First-principles data

When a Pca2_1 ZrO2 (100) slab in vacuum (6 cation layers) (c-polar, 1×2 surface cell (51 Å²), clean faces, 2 Nd_Zr + 1 V_O, in the middle of the film) is calculated with LDA on r²SCAN+rVV10 geometries (remark: not checked against measurements; the doped film is only metastable), the neodymium dissolution energy (hexagonal Nd2O3 in, monoclinic ZrO2 out) is 0.536 eV per Nd and the absolute difference in vacuum-level step between the doped and undoped films is 0.38 eV.